DFT results

AgAl5Te2Se6 (C2) was studied in r2SCAN+rVV10, where its energy of formation equals -0.8 eV per atom.
Within r²SCAN, Ba2Sc2(B2O5)(BO3)2 (C2/c) is found to have an energy of formation of -3.2 eV per atom.
Within r²SCAN, TaPd2 (Immm, orthorhombic) is found to have an energy of formation of -0.5 eV per atom.
Within PBEsol, Ta3Ir (Pm-3n) is found to have an energy of formation of -0.5 eV per atom.
V2SiO4 (Fd-3m) was studied in r²SCAN, where its energy of formation equals -2.6 eV per atom.
NH4RbAg2Cd2I8 (P222, orthorhombic) was studied in r2SCAN+rVV10, where its energy of formation equals -0.7 eV per atom.
AgCdI3 (R-3, rhombohedral) was studied in HSE06, where its energy of formation equals -0.6 eV per atom.
Within r2SCANh, Ti2TaPo(PO4)6 (R3, rhombohedral) is found to have an energy of formation of -2.5 eV per atom.
Within r2SCAN+rVV10, NiNbF8 (P-1, triclinic) is found to have an energy of formation of -2.8 eV per atom.
Within r2SCAN+rVV10, AcO (R3m, rhombohedral) is found to have an energy of formation of -3.0 eV per atom.
Within HSE06, NiCu16ZnGe6 (Pm, monoclinic) is found to have an energy of formation of 0.0 eV per atom.
CsHf2Ti4GaSi9Te2 (Imm2, orthorhombic) was studied in r2SCAN+rVV10, where its energy of formation equals -0.7 eV per atom.
NiTi6S14 (R-3, rhombohedral) was studied in HSE06+D3, where its energy of formation equals -1.2 eV per atom.
Bi3IrSi4Te12 (R3, rhombohedral) was studied in r2SCAN+rVV10, where its energy of formation equals -0.2 eV per atom.
Within HSEsol, In2Ge2O7 (Fd-3m, cubic) is found to have an energy of formation of -1.8 eV per atom.
Within r²SCAN, LiPa2TaO8 (P-42m, tetragonal) is found to have an energy of formation of -3.4 eV per atom.
NiSnO3 (R32, rhombohedral) was studied in HSE06, where its energy of formation equals -1.6 eV per atom.
Within r2SCAN+rVV10, MgZnAs2 (P2_1/c, monoclinic) is found to have an energy of formation of -0.4 eV per atom.
Bi2MgO4 (P2_1/c, monoclinic) was studied in r2SCAN+rVV10, where its energy of formation equals -1.8 eV per atom.
Within r²SCAN, LaMg15Hf15VB64 (P6/mmm, hexagonal) is found to have an energy of formation of -0.6 eV per atom.
La2Pt2O5 (P4_2/m, tetragonal) was studied in r²SCAN, where its energy of formation equals -2.4 eV per atom.
Within r2SCAN+rVV10, rock-salt NbC (Fm-3m, cubic) is found to have an energy of formation of -0.7 eV per atom. As measured, NbC (Fm-3m) has a formation enthalpy of -33.2 kcal/mol (298 K).
SiC (Aem2, orthorhombic) was studied in r²SCAN, where its energy of formation equals -0.1 eV per atom. In the lab, SiC (β, cubic, F-43m) shows a formation enthalpy of -65.3 kJ/mol (298 K).
Within r2SCAN+rVV10, RbAu(OH)4 (I222, orthorhombic) is found to have an energy of formation of -1.0 eV per atom.
LiTi3Cu2 (P4/nmm) was studied in r2SCAN+rVV10, where its energy of formation equals -0.1 eV per atom.
Within r²SCAN, In2GaO4F (Pnma, orthorhombic) is found to have an energy of formation of -2.0 eV per atom.
TbLu3Fe4Si8 (Pm, monoclinic) was studied in r²SCAN, where its energy of formation equals -0.6 eV per atom.
Within r²SCAN, HfN (P63/mmc) is found to have an energy of formation of -1.9 eV per atom. Experimentally, HfN (B1, Fm-3m) has a formation enthalpy of -88.2 kcal/mol (298 K).
SrV2O5 (Pmmn, orthorhombic) was studied in HSE06, where its energy of formation equals -2.9 eV per atom.
Within r²SCAN, Fe2TiSi (F-43m) is found to have an energy of formation of -0.3 eV per atom.
Within r²SCAN, TlAlW2O8 (P-3m1, trigonal) is found to have an energy of formation of -2.4 eV per atom.
Within r2SCAN+rVV10, CaHgC4 (P6/mmm) is found to have an energy of formation of -0.2 eV per atom.